First-principles data

Crystal; Functional; Remark; Result
adsorbed Mn monomer on compressively strained Ir(111) (3%, biaxial); transition-state theory on PBEsol with r2SCAN+rVV10's prefactor; not checked against measurements; "adatom hop rate per path along the easy diffusion direction at 25 °C 3.1e+09 s⁻¹; adatom hop rate per path along the easy diffusion direction at 100 °C 1.2e+10 s⁻¹; adatom hop rate per path along the easy diffusion direction at 250 °C 5.3e+10 s⁻¹"
P monomer on Al(100); transition-state theory on r2SCAN+rVV10; this method missed its lab check on barriers; "adatom hop rate per path along the easy diffusion direction at 25 °C 7.1e-05 s⁻¹; adatom hop rate per path along the easy diffusion direction at 100 °C 0.16 s⁻¹; adatom hop rate per path along the easy diffusion direction at 250 °C 1100 s⁻¹; adatom hop rate per path along the easy diffusion direction at 400 °C 150000 s⁻¹"
a single Co adatom on Mo(110) under 3% of biaxial compression; transition-state theory on RPBE with r2SCAN+rVV10's prefactor; "not checked against measurements; functionals disagree on its spin"; "adatom hop rate per path along the easy diffusion direction at 25 °C 59000 s⁻¹; adatom hop rate per path along the easy diffusion direction at 100 °C 2e+06 s⁻¹; adatom hop rate per path along the easy diffusion direction at 250 °C 1.1e+08 s⁻¹; adatom hop rate per path along the easy diffusion direction at 400 °C 1.1e+09 s⁻¹"